Computed values

With r2SCAN, we obtain for hexagonal Ra2Pt2H(11-20) surface (P-6m2) a work function of 2.42 eV. With r2SCAN, we obtain for trigonal Ba2RhPt(10-10) surface (P-3m1) a work function of 1.73 eV. Calculations on cubic Pa3Si(1 1 1) surface (Pm-3m) with PBE yield a work function of 3.43 eV. With r2SCAN+rVV10, we obtain for hexagonal BaThAu4(10-12) surface (P6/mmm) a work function of 3.29 eV. Calculations on cubic CeTh3(1 1 0) surface (Pm-3m) with PBE yield a work function of 3.11 eV. Calculations on tetragonal ZrPd2(1 1 2) surface (I4/mmm) with r2SCAN yield a work function of 3.89 eV. Calculations on rocksaline MgWN2(10-10) surface with r2SCAN yield a work function of 3.66 eV. Calculations on tetragonal CsCaPd4As4(0 0 1) surface (P4/mmm) with PBE yield a work function of 1.44 eV.